## decomposition of surface-bound RhCl(CO)₂ to surface-bound Rh(CO)₂ and Cl on Rh(111) with 11.9 coadsorbed Al atoms per nm², in-plane cell area 1.01 nm²
harmonic transition-state theory on rev-vdW-DF2 results
remark: this method missed its lab check on clean surfaces' barriers; a bond is so stretched that an adsorbate may be little more than its pieces; an adsorbed state may be short-lived; it may split as it lands; the search may have missed a lower arrangement of the layer; may be too fast, as any rise to the separated fragments isn't counted
log10 of the forward rate constant in s⁻¹ at 200 °C: 12.1
log10 of the forward rate constant in s⁻¹ at 300 °C: 12.1
log10 of the forward rate constant in s⁻¹ at 400 °C: 12.2

## N₂H₄* → NH₂NH* + H* on Ru(101̄5) precovered with 8.9 NH/nm², periodic surface cell of 1.35 square nanometres
harmonic transition-state theory on optB88-vdW//rev-vdW-DF2 results
remark: the same calculation in rev-vdW-DF2 missed its lab check on clean surfaces' barriers
log10 of the forward rate constant in s⁻¹ at 200 °C: 5.6
log10 of the forward rate constant in s⁻¹ at 300 °C: 6.7
log10 of the forward rate constant in s⁻¹ at 400 °C: 7.6
log10 kb (s⁻¹ per site, unit coverages) at 300 °C: 5.9

## the reaction SiHOC(CF3)(CHC(CF3)(O))* → SiOC(CF3)(CHC(CF3)(O))* + H* on Ir(100)
harmonic transition-state theory on optB88-vdW//rev-vdW-DF2 results
remark: the same calculation in rev-vdW-DF2 missed its lab check on barriers; the barrier may be far too high, as the top wasn't joined to the reactant; no saddle, as the path falls straight to the products
log10 of the forward rate constant in s⁻¹ at 200 °C: 4.0
log10 of the forward rate constant in s⁻¹ at 300 °C: 5.6
log10 of the forward rate constant in s⁻¹ at 400 °C: 6.7
log10 kb (s⁻¹ per site, unit coverages) at 300 °C: 3.9

## the reaction Mo((CH3)3CN)2Cl2* → Mo((CH3)3CN)Cl2* + (CH3)3CN* on Mo(110) precovered with 11.4 H per nm², 1.75 nm² cell
harmonic transition-state theory on r2SCAN+rVV10//rev-vdW-DF2 results
remark: the same calculation in rev-vdW-DF2 missed its lab check on clean surfaces' barriers; may be too fast, as any rise to the separated fragments isn't counted
log10 of the forward rate constant in s⁻¹ at 200 °C: 4.9
log10 of the forward rate constant in s⁻¹ at 300 °C: 6.1
log10 of the forward rate constant in s⁻¹ at 400 °C: 6.9
log₁₀ of the reaction probability per gas-surface collision at 300 °C, without blocking by the layer: 0.0